DFT results

At the DFT-r2SCAN level, NbMo [#65] shows an average Nb Bader charge of 0.39 e and an average Mo Bader charge of -0.39 e.